Simulation summary

* tetragonal Cu5Al4 [I4/mmm], [100] axis strained uniaxially by -1%: r²SCAN volume 12.8 A^3/atom
* orthorhombic BaFePtP2 [F222]: MACE-MPA-0 (machine-learned potential) ΔHf -0.78 eV atom⁻¹
* monoclinic C6H3Cl2NO2 [P2_1/m], pressurized to 2 GPa: PBEsol+D3 hole effective mass (harmonic mean over directions) 3.583 mₑ
* orthorhombic CoPt3Ni2V3 [Imm2]: MACE-MPA-0 (machine-learned potential) ΔHf -0.02 eV atom⁻¹